Simulation summary

zinc-blende GaAs [F-43m], Cu-on-Ga substitution (CuGa), charge -2, atom: Ga with 4 As at 2.42 to 2.47 Å, 4.0 Å from the defect by DFT (r2SCAN) => QTAIM atomic charge of Ga in the ground state 0.65 e, Δq_Bader(Ga) relative to the pristine bulk -0.02 e
β-Ga2O3 [C2/m], Sn on Ga's site next to a vacancy of O, charge +1, on the O site with 3 Ga at 1.84 to 1.94 Å and the Ga site with 4 O at 1.84 to 1.87 Å by DFT (r2SCAN) => Bader atomic charge at a single Ga site (distance to defect centre: 3.3 Å) 1.90 e, avg. Bader charge (2 O sites, 3.3 Å from defect center) -1.30 e, avg. Bader charge (2 O sites, 4.5 Å from defect center) -1.31 e